Computed values

PBEsol predicts that MoTi₅ (space group Cmmm) has a lowest optical phonon at the zone centre (negative if imaginary) of 95.59 cm⁻¹.
PBEsol+DMFT predicts that Nb₃Pd (space group Cmmm) has a largest lasting moment of a d shell in the paramagnet of 0.111 μB, a largest instantaneous moment of a d shell of 1.751 μB and a mass enhancement of the quasiparticles of 1.110.
DSH gives SrAl2S4 (space group I422) (-0.8% biaxial strain in the (110) plane) a theoretical smallest direct gap of 5.878 eV.
r2SCAN+D3(BJ) gives AlGaS₂Se (space group Cm) a volume of 22.5 Å³ per atom.
mBEEF predicts that barium nickel trioxide (space group P6₃mc) has a theoretical band gap of 1.90 eV.
PBEsol gives GaLaOSe₂ (space group Pbcm) (remark: doubtful) a hole mass (harmonic mean over directions) of 0.440 m_e.
HSEsol+SOC predicts that BaGa₂In₂ (space group I4/mmm) (remark: without LO-TO splitting) has a highest zone-center phonon frequency of 222 cm⁻¹.
PBEsol predicts that Rh3Pd3Zn3InGa2 (space group Cmm2) has a volume of 14.1 Å³ per atom.
rVV10 predicts that AgAuBr₂Cl₂ (space group P1̄) (-1.5% isotropic strain within the (001) plane) has a theoretical band gap of 0.22 eV.
r2SCAN predicts that AuClI₂Li₄ (space group P2/m) has a mean electronic relative permittivity of 4.680 and a long-wavelength refractive index (mean over directions) of 2.163.
PBEsol predicts that InGaAl2N3Sb (space group Pm) has a mean distance from the Sb site to its 4 nearest neighbours of 2.922 Å.
PBEsol gives Y2HfZrN2O4 (space group C2) (on the lattice of La2HfZrN2O4) a static dielectric constant of 62.3.
MACE-MPA-0 (machine-learned potential) predicts that AlBa₂Ca (space group P4/mmm) has a bulk modulus of 17 GPa.
optB86b-vdW predicts that CaF₂Sr (space group R3̄m) has a volume of 23.0 Å³ per atom.
HISS gives CuZn₂ (space group P4/nmm) ((001) biaxial strain, ε∥ = -3.6%, ε⊥ = 0) a density of states within about 0.2 eV of the Fermi level of 0.149 states/eV per atom, an energy relative to the unstrained cell of 22.60 meV/atom and a mean in-plane stress, positive in tension of -8.338 GPa.
MS2 predicts that CaCuZnAl (space group R3m) has a density of states within about 0.2 eV of the Fermi level of 0.410 states/eV per atom and a mean Fermi velocity of 6.906 10⁵ m/s.